- CaPtAl [Pbcm], (010) surface, 7.5 Å film: rev-vdW-DF2 (remark: doubtful) density of states N(E) averaged over approximately EF ± 0.2 eV 0.451 states/eV per atom
- tetragonal GaIrZr4 [I422, #97]: rev-vdW-DF2 density of states N(E) averaged over approximately EF ± 0.4 eV 1.081 states/eV per atom
- (100) tetragonal NiPt2Mg surface [I4/mmm, #139], 7.8 Å film: DFT-HSE06 (remark: doubtful: it includes the strain energy of another functional's geometry) surface energy γ 1.7 J m-2
- AlB2-type HfB2 [P6/mmm, #191]: SCAN density of states N(E) averaged over approximately EF ± 0.4 eV 0.096 states/eV per atom
- hexagonal AlNb2TaB8 [P6/mmm, #191]: vdW-DF-cx density of states N(E) averaged over approximately EF ± 0.4 eV 0.249 states/eV per atom
- trigonal Pt3S2Se2Te2 [P3m1, #156]: r²SCAN+rVV10 lattice parameter along the a axis 3.783 Å, c lattice constant 15.68 Å
- Co3Al [P-6m2], (11-20) surface, 7.7 Å film: EAM (force field) surface energy γ 1.8 J m-2
- TaS2 [R-3m]: DFT-PBEsol density of states N(E) averaged over approximately EF ± 0.4 eV 0.464 states/eV per atom
- Ta5Sb4 [I4/m], (001) surface, 5.3 Å film: HISS density of states N(E) averaged over approximately EF ± 0.2 eV 0.566 states/eV per atom
- rhombohedral Ge2Bi2S2Te3 [R3m, #160], Se_S (next to 3 Bi), 1 in 8: DFT-HSE06 calculated largest Eg near the Fermi energy 0.780 eV, calculated highest occupied to lowest unoccupied eigenvalue gap 0.780 eV
- trigonal Bi2TiHf3P2 [P3m1, #156], O_P (next to 3 Hf and 3 Ti), 25% O: DFT-HSE06 density of states N(E) averaged over approximately EF ± 0.4 eV 0.365 states/eV per atom
- (001) orthorhombic CrZr2N3 surface [Immm, #71], 9.3 Å film: DFT-HSE06 vacuum work function 3.1 eV
- GaP, Hf_Ga, 1 in 16: DFT-HSE06 (remark: doubtful: the moment doesn't fit the electron count, so bands are partly filled on this k-mesh) calculated largest Eg near the Fermi energy 1.791 eV, calculated highest occupied to lowest unoccupied eigenvalue gap 0.000 eV, net magnetic moment of the simulation cell (spin only) 0.501 μ_B, maximum spin magnetic moment on a single atom 0.224 μ_B; vs experimental value: undoped GaP (F-43m): band gap = 2.24 eV (300 K)
- Cu2Ag4ZnO8 [I4/mmm]: DFT-r2SCAN calculated band gap 0.0 eV
- (100) tetragonal Mn2YB2 surface [I4/mmm, #139], 3.4 Å film: DFT-PBEsol mean NN distance 2.073 Å, film thickness measured between the outermost atomic centers 2.779 Å, shortest interatomic distance 1.797 Å
- KCuF3 [Pm-3m], neutral Cu vacancy, 40-atom cell, from the pure elements: DFT-r2SCAN (remark: doubtful) energy of formation 2.1 eV